1. MgCdO2 (1 1 0) (P4/mmm), 11.5 Å thin film: HSE06@PBE E_vac − E_VBM 5.36 eV